Calculated properties

Task: estimate the r²SCAN result for In impurity at the Σ5 (210)[001] symmetric tilt grain boundary in face-centered cubic Cu (area per solute atom of 0.86 nm²) (remark: this method missed its lab check).
Answer: minimum segregation energy over all sites, relative to a substitutional site in bulk Cu (negative if bound) -0.85 eV